Calculated properties

amorphous ternary oxide containing indium and zinc in a mole ratio of 1 to 3, O atom (of a hydroxyl; neighbours Zn at 2.04 Å (which has 4 O), Zn at 2.05 Å (4 O), In at 2.21 Å (6 O); H at 1.005 Å; 1.01 Å from the defect) at interstitial H (charge +1; as a hydroxyl; nearest metals Zn at 2.3 Å, Zn at 2.4 Å, In at 2.7 Å, Zn at 2.9 Å and Zn at 3.2 Å), broadening of 1 eV, energy axis shifted so the ZnO peak matches experiment; LAK with a full core hole on r²SCAN geometries (remark: such values missed their lab check; a learned potential made the glass; includes a lasting rearrangement of the glass); photon energy at which the O K-edge absorption cross section first reaches 0.25 Mb: 533.44 eV; E$_{centroid}$ (O K-edge XAS, 528–548 eV): 539.69 eV; O K-edge XAS peak position (1st of 3 peaks): 537.6 eV; O K-edge XAS peak position (peak 2 of 3): 540.1 eV; position of the 3rd of 3 oxygen K-edge X-ray absorption peaks: 547.3 eV
amorphous ternary oxide containing gallium and zinc in a mole ratio of 5 to 1, Zn atom (bonded to 5 O; to 4 O without the defect; 3.19 Å from the defect) at interstitial H (charge -1; as a hydroxyl; nearest metals Ga at 2.3 Å, Zn at 2.4 Å, Ga at 2.6 Å, Ga at 3.1 Å and Zn at 3.2 Å); HSE06 on r²SCAN geometries (remark: such values missed their lab check; a learned potential made the glass; metals trap two of the electrons); nuclear quadrupole coupling constant C_Q of ⁶⁷Zn: 13.8 MHz
alpha-GaN, indium-on-gallium substitution paired with a manganese-on-gallium substitution (In$_\text{Ga}$–Mn$_\text{Ga}$), charge 0, spin 2, about Cs symmetry, nucleus: Ga with 4 N at 1.94 Å, 3.26 Å from the atom with the most spin, mean of 2 alike; PBEsol on HSE06 geometries (remark: the isotropic part lacks core polarization); ⁶⁹Ga isotropic hyperfine coupling: 14.4 MHz; ⁶⁹Ga anisotropic hyperfine parameter b (A∥ = a + 2b): 0.82 MHz
HfZrO4 [Pc], Ga on Hf's site next to La on Zr's site, polar orthorhombic phase, Hf and Zr in alternate (001) planes, charge -1, spin 1/2, about C1 symmetry, nucleus: O with 2 Zr at 2.05 to 2.16 Å and 1 Hf at 2.13 Å, 2.68 Å from the atom with the most spin; r²SCAN on HSE06 geometries (remark: this charge is never the stable one); quadrupolar coupling constant χ of oxygen-17: 1.45 MHz; spin density integrated over the atom's Voronoi cell: 0.021 electrons
tungsten carbide W$_2$C [P-31m, #162], interstitial chlorine (Cl$_\text{i}$), most stable position, Cl coordination: 8 C + 6 W, Cl precursor: HCl, by-product: H$_2$; PBEsol on rescaled r²SCAN geometries (remark: not checked against measurements); energy of solution ΔE$_{sol}$ (ZPE not included): 6.15 eV; solution energy E$_{sol}$ with r²SCAN ZPE: 6.15 eV
α-AlF3(01-12) at its sixfold site, reaction Al* + 3 F* + 2 Zn(C2H5)2(g) → Al vacancy + AlF(C2H5)2(g) + 2 ZnF(C2H5)(g) at a top Al atom (originally bonded to 6 F), 1.92 nm² cell; rev-vdW-DF2//r²SCAN+rVV10 (remark: r2SCAN+rVV10 missed its lab check on which materials etch); overall reaction energy per removed atom: 6.09 eV
the reaction CHCHC* → C2H2* + C* on Al-terminated NiAl(100); RPBE//rev-vdW-DF2; forward activation barrier from the adsorbed reactant: 1.02 eV
Ni substituting for Ir at the Σ5 (310)[001] symmetric tilt grain boundary in CsCl-type IrAl, one solute atom per 0.85 nm²; RPBE (remark: not checked against measurements); E$_{seg}$ at the most stable segregation site, relative to a substitutional site in bulk IrAl (negative if bound): -0.26 eV
O vacancy in amorphous In–Si–O with a cation ratio In:Si of 14:1, site-averaged; HSE06 (relaxed in HSE06) (remark: a learned potential made the glass; not checked against measurements; the RPA puts such levels lower in energy; leaves out sites that trap nothing, so probably too deep for the whole film; some of its traps are shallow in r2SCAN, and may ionise in a larger cell); (2+/0) transition level below the conduction band: -0.67 eV; trap depth below E$_C$ of the (+2/0) level, after any downhill migration hop in each charge state: -0.71 eV; trap depth of ε(+2/0) below the CBM, no hop between the two charge states: -0.37 eV
beta-Ga2O3 [C2/m], interstitial O, net spin 1 μB at charge +1 and 0 μB at charge 0; r2SCAN (remark: the host also self-traps holes; such energies were too low in their lab check); Franck-Condon photoionization energy for hole release from charge +1: 2.15 eV
the product complex of the gas-phase abstraction NbF5 + GeH3 → NbF4 + GeH3F, doublet; ωB97X-D3(BJ); Nb–F distance (bond broken in the reaction): 2.26 Å; Nb-F MBO (bond broken on reaction): 0.21; Ge-F bond distance (bond that forms during the reaction): 1.81 Å; Mayer bond order of the Ge–F bond formed in the reaction: 0.68
gas-phase ion-pair formation e⁻ + SiMe3(hfac) → SiMe2(hfac)⁺ + CH3⁻ + e⁻, hfac: hexafluoroacetylacetonato; B2GP-PLYP-D3(BJ)//ωB97X-D3(BJ) (remark: not checked against measurements); reaction threshold energy from thermochemistry at 0 K: 8.57 eV
Hf0.5Zr0.5O2/SiO2 on Si(001), O atom (bonded to 2 Si at 1.64 to 1.67 Å with an angle of 141°; 3.4 Å from the defect's centre; 1.0 Å into the amorphous SiO2 from the Si/SiO2 interface at the channel's upper face) at a Si dangling bond (backed by three Si) (charge 0; spin moment 1 μB; 0.6 Å into the Si from the Si/SiO2 interface at the channel's upper face) in a stack; PBEsol ΔSCF on HSE06 geometries (remark: atoms' shifts narrowly missed their lab check; one small model of the interface; the mean of any spin-split line); O 1s core-level shift relative to the mean binding energy inside the defect-free amorphous SiO$_2$ on the channel's upper face: -0.74 eV
hexagonal La$_2$O$_3$ [P-3m1, #164], fluorine-on-oxygen substitution paired with a germanium-on-lanthanum substitution (F$_\text{O}$–Ge$_\text{La}$), charge +1, spin 1/2, on the O site with 6 La at a mean 2.73 Å, about Cs symmetry, nucleus: La with 7 O at 2.34 to 2.70 Å, 3.48 Å from the atom with the most spin; r²SCAN on HSE06 geometries (remark: this charge is never the stable one; the isotropic part lacks core polarization); isotropic hyperfine constant a$_{iso}$ of ¹³⁹La: 16.0 MHz; anisotropic HF constant b of ¹³⁹La (defined by A∥ = a + 2b): 0.62 MHz
HfO$_2$:Lu (Pca2₁, 6.25% cation-site substitution, 1.56% of O sites vacant for charge balance), film orientation (111), -2% biaxial strain, single quasi-random Hf$_{30}$Lu$_2$O$_{63}$ supercell, lowest unconstrained path located for switching 32 formula units; PBEsol (remark: not checked against measurements); transition-state energy for polarization switching, relative to the initial polar state: 36.7 meV per formula unit
SiH$_2$SiH$_2$ adsorbed on the Si-terminated Mo$_3$Si(110) surface pre-covered by 17.7 F nm⁻², cell cross-section 1.35 nm^2; rev-vdW-DF2 (remark: the surface itself rearranges; only a state on top of the layer, and a chemisorbed one may have been missed); length of the longest Si-H bond within the adsorbed species: 1.49 Å; Si–Si bond distance in the adsorbate: 2.18 Å
pristine TiN(100), surface N atom (bonded to 5 Ti, and to Al of the adsorbate; level with the adsorbate-free surface's top heavy atom) beside intact adsorbed AlHMe2, 0.86 nm⁻² coverage; r²SCAN+rVV10; N-Ti bond length (min): 2.16 Å; longest N–Ti bond length: 2.22 Å; substrate–adsorbate bond distance d(N–Al): 1.92 Å
lanthanum replacing hafnium paired with a vacancy of oxygen at the 180-degree domain wall on (010) in polar orthorhombic (Pca21) Hf$_{0.5}$Zr$_{0.5}$O$_2$, tetragonal distortion flipped and polar layers in registry (local Pbca), planar cation ordering alternating along c, q = +1, defect at (0, 0, 0) and (0.25, -0.25, 0.25) (non-polar parent cell, fractional), O_3c site, one per 53 Å² of wall; LDA on r²SCAN+rVV10 geometries (remark: not checked against measurements; the defect's form is only metastable; a lower form, in which an atom hops or much of the host moves, isn't counted; uncorrected for its images' field, which can attract the wall); binding energy of the defect to the domain wall, positive for attraction: 0.065 eV
In-Ga-Zn oxide (amorphous, 1:1:2 metal atomic ratio), O atom (of those within 4 Å) whose 1s level changes most at an O vacancy (charge +2); r²SCAN with a full core hole (remark: such values missed their lab check; a learned potential made the glass; some sites aren't minima in HSE06; most sites include a lasting rearrangement of the glass); arithmetic mean of the oxygen K-edge onsets of 35 sites (defined at 0.25 Mb, 1 eV spectral broadening, energy axis calibrated with the measured ZnO peak): 531.82 eV; O K-edge XANES onset energy (minimum across 35 sites, 0.25 Mb cross-section criterion, 1 eV broadening, energy scale aligned with the measured ZnO peak): 530.62 eV; photon energy at which the O K-edge absorption cross-section rises to 0.25 Mb (highest of 35 sites, 1 eV broadening, calibrated on the experimental ZnO peak): 532.76 eV; O K-edge NEXAFS onset scatter (1σ, N = 35 sites): 0.53 eV; onset energy of oxygen K-shell absorption (0.25 Mb crossing, 1 eV spectral broadening, calibrated with the measured ZnO peak, average of the 3 atoms with bonds to 1 Ga and 2 Zn): 531.77 eV; onset energy of oxygen K-shell absorption (0.25 Mb crossing, 1 eV spectral broadening, calibrated with the measured ZnO peak, average of the 5 atoms with bonds to 1 Ga and 3 Zn): 532.42 eV
Ru [P6$_3$/mmc, #194], cleavage through a sheet of Cd on Ru sites in the (0001) plane, Cd coverage 3.95 atoms nm⁻² or 1 per 4 primitive 1×1 cells, no net cell charge, cleavage through a 2.13 Å interlayer gap; PBEsol on rescaled r²SCAN geometries (remark: the same calculation in r2SCAN missed its lab check; may be of another magnetic state); E$_{seg}$ per Cd atom (bulk → relaxed cleavage surface, negative values weaken cohesion): -2.35 eV; relative change in relaxed work of separation with respect to the pure crystal: -24.5 %
the gas-phase protolysis ZrCl4 + CH3CH(CH3)OH → Zr(CH3CH(CH3)O)Cl3 + HCl; CCSD(T)//ωB97X-D3(BJ) (remark: the same calculation in ωB97M-V missed its lab check on transition metals' reaction enthalpies); H(products) − H(reactants) at 298 K: -17.9 kJ mol⁻¹
gaseous MnCp(CO)(SMe2)⁺, sextet, cation of: carbonyl(cyclopentadienyl)(dimethyl sulfide)manganese; ωB97M-V//ωB97X-D3(BJ) (remark: a ground state's spin is unsure); electronic energy gap (quartet minus sextet): 0.13 eV
alpha-Al$_2$O$_3$, platinum-on-aluminum substitution (Pt$_\text{Al}$), μ$_{tot}$(q = 0) = 1 μB, μ$_{tot}$(q = -1) = 2 μB; DD-r²SCAN; (0/-) acceptor level above the valence band: 5.54 eV; (0/-) acceptor level below the conduction band: 4.61 eV
In$_2$O$_3$ (amorphous), reaction In-O + HCl → In-Cl + H-O of one molecule with one In-O bond, at one 2.02 Å bond selected for low product energy, attacked In coordinated by 5 O, leaving O by 3 In, In–O–In angles of 91° and 119° to the breaking bond; r²SCAN+rVV10 (remark: this method missed its lab check on reaction energies; a learned potential made the glass; other bonds change too; the search is unsure in glasses with a metal; the molecule falls apart with no barrier; the attacked bond doesn't fully break); ΔE$_{rxn}$ (vs. free molecule + empty glass, negative = favourable): -0.66 eV